Calculated properties

Task: estimate the r²SCAN result for Na3UTi2S6 in C2/m.
Answer: net magnetic moment μ 0.00 μ_B/atom